- hexagonal Nb$_{2}$NiAl$_{3}$ (space group P6$_{3}$/mmc, no. 194), neutral Al on the Ni site, 36-atom simulation cell: DFT-PBEsol (remark: doubtful: the average over energy may be far from the value at the Fermi level itself, and can even change the other way) mean density of states in a window of roughly ±0.4 eV centred on E$_{F}$ 0.419 states/eV per atom
- Sn2Ge3 (space group C2/m): DFT-HSE06 mean density of states in a window of roughly ±0.4 eV centred on E$_{F}$ 0.051 states/eV per atom
- ZrMoS2Te2 (space group P3m1), neutral S vacancy (next to 3 Zr), 24-atom cell: DFT-HSE06 mean density of states in a window of roughly ±0.4 eV centred on E$_{F}$ 0.205 states/eV per atom
- hexagonal Co$_{4}$Ni$_{3}$ (space group P6$_{3}$/m, no. 176): DFT-r2SCAN mean density of states in a window of roughly ±0.4 eV centred on E$_{F}$ 0.881 states/eV per atom, DOS spin polarization near E$_{F}$ -67.52 %, max. atomic spin moment m$_{s}$ 1.932 μB
- hexagonal BaMgAu (space group P$\bar{6}$m2, no. 187), K substituting for Ba, 1 out of 8: DFT-PBEsol mean density of states in a window of roughly ±0.4 eV centred on E$_{F}$ 0.687 states/eV per atom
- cubic RhPdNiAl (space group F$\bar{4}$3m, no. 216), Zn substituting for Ni, 1 out of 8: WC mean density of states in a window of roughly ±0.4 eV centred on E$_{F}$ 1.046 states/eV per atom, DOS spin polarization near E$_{F}$ -45.14 %, max. atomic spin moment m$_{s}$ 0.606 μB
- trigonal Hf$_{4}$S$_{3}$Se$_{4}$Te (space group P3m1, no. 156), Zr substituting for Hf (site 2 of 4), 1 out of 12: SCAN+rVV10 mean density of states in a window of roughly ±0.4 eV centred on E$_{F}$ 0.192 states/eV per atom
- tetragonal Ba$_{2}$V$_{5}$O$_{9}$ (space group P4/mmm, no. 123), neutral vacancy on the O sublattice (site 4 of 4), 32-atom simulation cell: DFT-r2SCAN (remark: doubtful) mean density of states in a window of roughly ±0.4 eV centred on E$_{F}$ 0.388 states/eV per atom, DOS spin polarization near E$_{F}$ 53.09 %, total spin magnetic moment of the cell 5.249 μB, max. atomic spin moment m$_{s}$ 1.095 μB
- trigonal RhZn$_{15}$ (space group P312, no. 149), neutral interstitial C, 48-atom simulation cell: DFT-HSE06 mean density of states in a window of roughly ±0.4 eV centred on E$_{F}$ 0.205 states/eV per atom
- cubic ScRhCu$_{4}$ (space group F$\bar{4}$3m, no. 216), neutral Rh on the Cu site, 24-atom simulation cell: DFT-r2SCAN mean density of states in a window of roughly ±0.4 eV centred on E$_{F}$ 0.531 states/eV per atom
- cubic LuNi$_{4}$Cd (space group F$\bar{4}$3m, no. 216), neutral vacancy on the Ni sublattice, 24-atom simulation cell: DFT (LDA) mean density of states in a window of roughly ±0.4 eV centred on E$_{F}$ 0.925 states/eV per atom
- tetragonal MgMo$_{2}$Si$_{2}$ (space group P4/mbm, no. 127), neutral vacancy on the Mo sublattice, 30-atom simulation cell: DFT-PBEsol mean density of states in a window of roughly ±0.4 eV centred on E$_{F}$ 0.322 states/eV per atom
- triclinic BaAg$_{10}$Zn$_{2}$ (space group P$\bar{1}$, no. 2), neutral Zn on the Ag site (site 1 of 6), 26-atom simulation cell: DFT-r2SCAN mean density of states in a window of roughly ±0.4 eV centred on E$_{F}$ 0.313 states/eV per atom
- Y2NiGe3 (space group P6/mmm), Pt substituting for Ni, 1 in 4: DFT (LDA) mean density of states in a window of roughly ±0.4 eV centred on E$_{F}$ 0.382 states/eV per atom
- trigonal Ba$_{3}$Sc$_{2}$NbO$_{9}$ (space group P$\bar{3}$m1, no. 164): DFT-r2SCAN mean density of states in a window of roughly ±0.4 eV centred on E$_{F}$ 0.547 states/eV per atom
- rhombohedral Ta$_{2}$V$_{3}$Mo (space group R$\bar{3}$m, no. 166): DFT-r2SCAN mean density of states in a window of roughly ±0.4 eV centred on E$_{F}$ 0.684 states/eV per atom, excess enthalpy over a mechanical mixture of Fd$\bar{3}$m TaV$_{2}$ and Fd$\bar{3}$m TaMo$_{2}$ -99.75 meV atom⁻¹